Simulation summary

crystal & space group & system & method & remark & result \\
\hline
rhombohedral LiTaO$_{3}$ & R3c & LiNbO$_{3}$-type phase, stretched in the [10-10] direction under uniaxial stress conditions & RPBE & the same calculation in r2SCAN missed its lab check & ideal tensile strength (first maximum of the true stress) 6.98 GPa \\
beta-Si$_{3}$N$_{4}$ & P6$_{3}$/m & pair made of a substitutional C impurity at the Si site and H at an interstitial site, ground-state configuration in each charge state & r2SCAN & not checked against measurements & lowest principal value of the defect elastic dipole, q = -3, Fermi energy at the valence-band maximum (expansion positive) -3.4 eV; intermediate principal value of the elastic dipole tensor (positive = expansive) for charge state -3, Fermi level at the VBM 10.5 eV; maximum eigenvalue of the elastic dipole tensor P$_{ij}$ for q = -3 and E$_{F}$ = E$_{VBM}$ (positive = expansive) 20.6 eV \\
orthorhombic CuS$_{2}$ & Pnnm & - & r2SCAN+SOC & not checked against measurements & ρλ along the a axis at constant λ 9.60 ×10⁻¹⁶ Ω m²; b-axis ρ₀λ figure of merit in the constant-mean-free-path approximation 15.0 ×10⁻¹⁶ Ω m²; ρ₀λ product along c (constant mean free path approximation) 13.4 ×10⁻¹⁶ Ω m²; directionally averaged resistivity–mean free path product, constant-λ approximation 12.2 ×10⁻¹⁶ Ω m² \\
reaction [Ti(OH)$_{4}$(H$_{2}$O)$_{2}$] + C$_{2}$H$_{4}$O$_{2}$ ⇌ [Ti(C$_{2}$H$_{3}$O$_{2}$)(OH)$_{3}$(H$_{2}$O)] + 2 H$_{2}$O in aqueous solution & - & ligand, in any protonation state: acetate & DLPNO-CCSD(T)/CBS//B3LYP-D4 plus ωB97M-V/SMD solvation with no outer waters & not checked against measurements, and ωB97M-V/SMD's mean absolute error on binding constants is 8.1 log units & log K at 25 °C 6.9 \\
gas-phase dissociative ionization e⁻ + MoO2Cl2(OMe2) → MoOCl2(OMe2)⁺ + O + 2 e⁻ & - & - & B2GP-PLYP-D3(BJ)//ωB97X-D3(BJ) & not checked against measurements & thermochemical threshold at 0 K 13.30 eV \\
dried amorphous SiO2, with strained, exposed Si and 1.4 free OH per nm² & - & reaction SiH3Cl → SiH3* + Cl*, 1.45 nm² cell & r2SCAN+rVV10 & one patch of a glass that a learned potential made; the slab has a lower form & d$_{TS}$(Cl–Si) of the bond formed in the reaction 2.27 angstrom; d$_{TS}$(Si–O) of the bond formed in the reaction 2.05 angstrom; Si–O separation at the saddle point for the bond that breaks 1.91 angstrom; minimum possible magnitude of the transition state's imaginary frequency 167 cm-1 \\
In-Ga-Zn oxide (amorphous, 3:1:1 metal atomic ratio) & - & H on metal at interstitial H (charge -1) & HSE06 on r2SCAN geometries & such values missed their lab check, which had only other elements; a learned potential made the glass; most sites include a lasting rearrangement of the glass; most sites probably have a lower form & ²H quadrupole coupling e²qQ/h (C_Q), average magnitude over 16 sites 0.056 MHz; magnitude of the ²H NQCC C_Q, lowest of 16 sites 0.034 MHz; ²H quadrupole coupling e²qQ/h (C_Q), largest magnitude among 16 sites 0.106 MHz; 1σ scatter of absolute ²H C_Q values over 16 sites 0.019 MHz; size of the quadrupole coupling C_Q of ²H (mean over the 7 sites where it's bonded to 2 In) 0.047 MHz; size of the quadrupole coupling C_Q of ²H (mean over the 3 sites where it's bonded to 1 In and 1 Ga) 0.076 MHz \\
Ta_4 cluster on monolayer WS$_{2}$ & - & adsorption only, no surface reaction & PBEsol & the same calculation in r2SCAN+rVV10 missed its lab check; rests on an intact structure that is metastable against reacting with the surface & energy of the heaped or upright form less the flat-lying form -1.58 eV \\
near-interfacial V_O defect with one H atom added, a-HfO$_{2}$ on a-InGa$_{3}$Zn$_{2}$O$_{8}$ & - & 0.7 Å into the a-InGa$_{3}$Zn$_{2}$O$_{8}$ from interface 2 & r2SCAN & one site in one model; one charge is only metastable; the glass itself may hold the carrier; the passivant doesn't stay bonded at the defect; a nearby site is lower; a lower state of another sort isn't counted; includes a wider rearrangement of the stack; its depth differs with its charge; the same calculation in HSE06 missed its lab check & defect level (+3/+1) above E$_{V}$ of a-InGa$_{3}$Zn$_{2}$O$_{8}$ 1.94 eV \\
wurtzite AlN & P63mc & As on Al's site, neutral & r2SCAN + T-matrix & not checked against measurements & frequency of resonant phonon scattering 3.5 THz \\
single gas-phase pair of neutral Li and S atoms & - & lowest-lying state found, rV(r)/(Z_1Z_2) in atomic units & scalar-relativistic r2SCAN & not checked against measurements & screening function φ(0.05 Å) 0.713; screening function φ(0.07 Å) 0.639; screening function φ(0.1 Å) 0.545; screening function φ(0.125 Å) 0.480; screening function φ(0.15 Å) 0.426; screening function φ(0.2 Å) 0.347 \\
am-InGaZnO$_{4}$ & - & O vacancy holding one H (charge 0; as H on metal; the missing O was bonded to 1 In and 3 Zn; nearest metals In at 1.6 Å, Zn at 2.2 Å, Zn at 2.3 Å, Zn at 3.0 Å and In at 3.2 Å) & LAK on r2SCAN geometries & not checked against measurements; a learned potential made the glass; it may ionize in a larger cell; this form is never the stable one in HSE06 & rms EPR linewidth ΔB$_{rms}$ (whole pattern, In, Ga and H hyperfine structure) 436.8 mT; RMS field spread σ$_{B}$ of the whole In, Ga and H EPR hyperfine pattern about its center of gravity (largest single-nucleus contribution excluded) 20.8 mT; PR_spin (fraction of cell, ≈170 atoms) 0.046 \\
clean NiAl(110) & - & Mo atom (bonded to 2 O and 2 Cl, and to Ni of the surface) of intact adsorbed MoO2Cl2, surface coverage 1.08 nm⁻² & PBEsol ΔSCF on r2SCAN+rVV10 geometries & not checked against measurements; less sure for a transition metal in a compound & E$_{B}$(Mo 3d5/2) + Φ(adsorbate-free surface) − E$_{B}$(Mo 3d5/2, Mo bonded to 2 O and 2 Cl in MoO$_{2}$Cl$_{2}$ gas) -5.24 eV \\
In-Ga-Zn oxide (amorphous, 2:3:1 metal atomic ratio) & - & O atom (neighbours Ga at 1.86 Å (which has 4 O), Ga at 2.04 Å (4 O), Zn at 2.13 Å (4 O), In at 2.20 Å (6 O); 2.71 Å from the defect) at an O vacancy holding two H (charge 0; as two H on metals; the missing O was bonded to 1 In and 2 Ga; nearest metals Ga at 1.8 Å, In at 2.1 Å, Ga at 2.5 Å, Zn at 3.3 Å and Ga at 3.4 Å) & r2SCAN & not checked against measurements; a learned potential made the glass; with the core hole its sign may differ & initial-state chemical shift of the O 1s binding energy from its mean in the defect-free film 0.09 eV; initial-state chemical shift of the O 1s XPS binding energy from the same atom's defect-free value 0.25 eV \\
single gas-phase pair of neutral Ca and Cs atoms & - & lowest-energy state found, separate α and β spatial orbitals & scalar-relativistic LDA & unlike r2SCAN's & number of excess majority-spin electrons at a distance of 0.3 Å 3; number of excess majority-spin electrons at a distance of 1 Å 1; number of excess majority-spin electrons at a distance of 1.4 Å 1 \\
SiCl3N(CH3)2 adsorbed on Si-terminated TaSi2(10-12) & - & - & rev-vdW-DF2 & - & ΔZPE_ads 0.02 eV; q$_{ads}$ (Bader) 0.02 e; adsorbate-induced work function change, one adsorbate per 1.53 nm² -0.40 eV; highest adsorbate normal-mode frequency (harmonic approximation) 3034 cm-1 \\
Au substituting for Si at the Σ5 (310)[001] symmetric tilt grain boundary in diamond-cubic Si & - & substituting on the most open Si site, charge 0, one solute atom per 0.94 nm² & r2SCAN & not checked against measurements & energy of the segregated solute minus that of the solute on a substitutional site in bulk Si -0.31 eV \\
clean Rh(111) & - & Br atom (bonded to 3 Rh of the surface) of adsorbed atomic Br, surface coverage 1.01 nm⁻² & r2SCAN on r2SCAN+rVV10 geometries & - & ground-state Bader charge of Br -0.27 e; Bader charge of Br with the core hole (hole charge included) 0.07 e; increase in the adsorbate's Bader electron population with the core hole (an overestimate of the charge transfer) 0.66 \\
SiH$_{3}$ adsorbed on Si/Ti-terminated Ti$_{5}$Si$_{3}$(0001) & - & slab area 1.44 × 10⁻¹⁴ cm² per cell & RPBE//rev-vdW-DF2 & not checked against measurements; the surface itself rearranges; its magnetic state may differ from rev-vdW-DF2's & integral formation energy per adsorbate at 6.9 nm⁻², SiH$_{4}$(g)/H$_{2}$(g) references -0.18 eV; integral formation energy per adsorbate at 8.3 nm⁻², SiH$_{4}$(g)/H$_{2}$(g) references 0.11 eV \\
bare TiN(100) & - & reaction Mo(PhEt)2 → C16H19Mo* + H* (by C-H scission, on the surface's metal atoms; Mo(PhEt)2 = bis(ethylbenzene)molybdenum), 1.16 nm² cell & optB88-vdW//r2SCAN+rVV10 & not checked against measurements; a structure isn't fully relaxed & reaction energy to the adsorbed products, relative to the separated reactants -0.26 eV \\
cubic CoSi$_{2}$ & Fm-3m & isolated [100] wire in vacuum, 1.04 nm in diameter,, 36 atoms/cell, cell formula Co$_{12}$Si$_{24}$, 300 K, I ∥ wire axis, site-projected within atomic spheres & r2SCAN & magnetic here, unlike the bulk, perhaps spuriously & G$_{undercoordinated}$/G$_{total}$ (ballistic) 74.0 % \\
third transition state in the aqueous cleavage of the Ti-N bond of Ti(OH)3-NHTi(OH)3 (a cluster model of the oxidised surface of a nitride of Ti) by H2O2 (keeping its O-O bond) & - & 3 further explicit waters, etchant at 1 mol/L, a path on which the metal first binds the new group; at this point: Ti-O forms and H transfer & ωB97M-V/SMD//B3LYP-D4 & - & Ti-N Wiberg bond order (bond to the leaving group) 0.49; IAO-derived charge of the titanium center 1.46 e; charge of the departing N atom in the intrinsic atomic orbital basis -0.92 e; Ti-O Wiberg bond order (forming bond) 0.43 \\
hydroxylated monoclinic HfO2(-111), with 2.3 terminal OH and 2.3 bridging OH per nm² & - & surface Hf atom (bonded to 6 O, and to O of the adsorbate; 1.8 Å below the adsorbate-free surface's top heavy atom; one of 2 alike) beside the adsorbed product of the step OH* + CF3COOH → O2CCF3* + H2O, coverage 0.76 per nm² & r2SCAN+rVV10 & the product may have lower forms & smallest bonded Hf–O distance 2.06 angstrom; length of the longest hafnium–oxygen bond 2.26 angstrom; hafnium–oxygen bond distance to the adsorbate 2.24 angstrom \\
GaP & F-43m & slip by 1/2[1-10] on (110) & PBEsol on r2SCAN geometries & not checked against measurements & unstable stacking energy, atoms relaxed laterally as well as along the fault normal 1658 mJ/m² \\